DFT results

Within r2SCAN, He at an interstitial site in Si (in the lowest-energy configuration along its migration path) (remark: this method missed its lab check) is found to have a one third of the trace of the isotropic elastic dipole tensor, Tr(P)/3, in the 0 charge state (positive if the defect expands the lattice) of 2.7 eV.
H2 adsorbed on bare α-Al2O3(0001) (coverage 0.73 per nm², intact) was studied in HSE06-D3//r2SCAN+rVV10, where its adsorbate binding energy E_b (more negative = stronger binding) equals -0.24 eV.